Computed values

According to RPBE//rev-vdW-DF2, the loss of one H atom from adsorbed Si2H6 to the Ir(211) surface, leaving SiH3SiH2* and H*, at a fluorine precoverage of 12.8 atoms per nm² (slab cell with a surface area of 1.09 nm²) (remark: the layer rearranges into a higher form than its reference, and a lower one may exist; an adsorbate has partly split; an adsorbed state may be short-lived; the barrier may be too low, as DFT didn't follow the whole path; an earlier saddle may be higher) has an Ea,rev (from separately adsorbed products) of 0.74 eV.
At the RPBE//rev-vdW-DF2 level, the reaction SiH2Cl2* → SiH2Cl* + Cl* on Si-terminated tetragonal WSi2(112) precovered with 12.9 O per nm² (1.24 nm² cell) (remark: the surface itself rearranges; the barrier may be too high, as the path starts above the reactants' lowest state; the layer rearranges into a higher form than its reference, and a lower one may exist; may include a further rebuilding of the surface) shows an Ea,rev (from separately adsorbed products) of 2.86 eV.
At the RPBE//rev-vdW-DF2 level, the reaction HCOOH* → HCO* + OH* on Ru(0001) precovered with 1.9 (MeCp) per nm² (slab cell with a surface area of 1.59 nm²) (remark: an adsorbed state may be short-lived) shows an Ea,rev (from separately adsorbed products) of 0.84 eV.
At the optB88-vdW//rev-vdW-DF2 level, bond scission in HCO* yielding CH* + O* on Si-terminated Mo3Si(110) after adsorption of an additional 17.7 Si atoms nm⁻² (slab cell with a surface area of 1.35 nm²) (remark: the same calculation in rev-vdW-DF2 missed its lab check on clean surfaces' barriers; the surface itself rearranges; an adsorbed state may be short-lived; the search may have missed a lower arrangement of the layer) shows an Ea,rev (from separately adsorbed products) of 2.24 eV.
At the optB88-vdW//rev-vdW-DF2 level, the reaction SiF4* → SiF3* + F* on Ru/Si-terminated CsCl-type RuSi(110) precovered with 14.4 Si per nm² (0.97 nm² cell) (remark: the same calculation in rev-vdW-DF2 missed its lab check on clean surfaces' barriers; the surface itself rearranges) shows an Ea,rev (from separately adsorbed products) of 1.28 eV.
At the RPBE//rev-vdW-DF2 level, the SiH3SiH2SiH2–H bond-breaking step Si3H8* → SiH3SiH2SiH2* + H* on Si-terminated CoSi2(111) with 1.8 PF3 nm⁻² preadsorbed (slab cell with a surface area of 1.12 nm²) shows an Ea,rev (from separately adsorbed products) of 1.36 eV and an apparent activation energy relative to the gas-phase reactant of 1.01 eV.
At the r2SCAN+rVV10//rev-vdW-DF2 level, the reaction SiH3Cl* → SiH2Cl* + H* on Ni/Si-terminated NiSi(111) precovered with 1.9 Me-amd per nm² (1.54 nm² cell, Me-amd: N,N'-dimethylacetamidinate) (remark: the same calculation in rev-vdW-DF2 missed its lab check on clean surfaces' barriers; the layer rearranges into a higher form than its reference, and a lower one may exist; the search may have missed a lower arrangement of the layer; the barrier may be too low, as DFT didn't follow the whole path; getting through the layer probably has a higher barrier) shows an Ea,rev (from separately adsorbed products) of 1.25 eV and an apparent activation energy relative to the gas-phase reactant of -0.38 eV.
At the r2SCAN+rVV10//rev-vdW-DF2 level, HCOOH(ads) → CHOH(ads) + O(ads) on Mo(110) at a CH2CHCH2 precoverage of 2.7 nm⁻² (slab cell with a surface area of 1.12 nm²) (remark: the same calculation in rev-vdW-DF2 missed its lab check on clean surfaces' barriers; an adsorbed state may be short-lived) shows an Ea,rev (from separately adsorbed products) of 1.73 eV.